When atomic Cl adsorbed on bare α-Al2O3(1-102) (coverage 0.82 per nm²) is calculated with RPBE-D3//r2SCAN+rVV10 (remark: not checked against measurements), the E_slab+ads − E_slab − E_ads,free is -1.47 eV and the adsorption energy using one-half the total energy of free Cl₂ as the zero is -0.17 eV.